First-principles data

Within GGA-PBEsol, PtNi (space group R-3m, #166) (+1% biaxial strain in the (11-20) plane, other dimensions held) (remark: without LO-TO splitting) is found to have a highest zone-center phonon frequency of 246 cm-1.

Within vdW-DF3-opt2, SiC2N4 (space group Pn-3m, #224) is found to have a formation energy of -0.19 eV/atom.

RbMg4P2As (space group P4/mmm, #123) was studied in GGA-PBEsol, where its lowest optical phonon at the zone centre (negative if imaginary) equals 33.66 cm⁻¹, its mean electronic relative permittivity equals 6.959, its mean lattice thermal conductivity at 300 K equals 1.938 W/(m K), its lattice thermal conductivity across the c axis at 300 K equals 2.665 W/(m K), its lattice thermal conductivity along the c axis at 300 K equals 0.483 W/(m K) and its mean lattice thermal conductivity at 300 K with a single isotope of each element equals 1.983 W/(m K).

ordered In0.5GaAl0.5O3 (space group R-3, #148) was studied in HLE16, where its mean electronic relative permittivity equals 3.376, its long-wavelength refractive index (mean over directions) equals 1.837 and its birefringence (extraordinary less ordinary index) equals -0.145.

In experiments on Ni3Al (Pm-3m), the band gap is 0 eV (Cu3Au type, a metal, no gap). Within MS0, γ′-trinickel aluminide is found to have a calculated band gap of 0.00 eV.

Within r²SCAN, LiIrAs2O6 (space group R3) is found to have a highest zone-centre vibration of the computed cell of 687.5 cm⁻¹.

Within HSE, Sr3NbSn2O9 (space group P-3m1, #164) (remark: doubtful: a missing or small moment may come from starting with too little spin, or none) is found to have a calculated band gap of 0.00 eV.

Cd5ZnS4Se2 (space group P3m1, #156) was studied in PET-OMAD-S+D3(BJ) (machine-learned potential), where its lowest optical phonon at the zone centre (negative if imaginary) equals 21.93 cm⁻¹, its mean lattice thermal conductivity at 300 K equals 3.164 W/(m K), its lattice thermal conductivity across the c axis at 300 K equals 3.389 W/(m K), its lattice thermal conductivity along the c axis at 300 K equals 2.713 W/(m K) and its mean lattice thermal conductivity at 300 K with a single isotope of each element equals 3.231 W/(m K).

Within r²SCAN, Cs2MgH4 (space group I4/mmm) is found to have a formation energy of -0.32 eV/atom.

BaGa3Al4 (space group P4/mmm) was studied in N12, where its formation energy equals -0.20 eV/atom.

Within r²SCAN, Ba3S2Se (space group P-3m1, #164) is found to have a formation energy of -2.42 eV/atom.

WPt2Cu (space group P4/mmm, #123) was studied in rev-vdW-DF2, where its density of states within about 0.2 eV of the Fermi level equals 0.469 states/eV per atom, its mean Fermi velocity equals 5.426 10⁵ m/s, its shear modulus (Hill average) equals 110.4 GPa, its Young's modulus (Hill average) equals 287.2 GPa, its elastic constant C11 equals 428.1 GPa and its elastic constant C12 equals 119.1 GPa.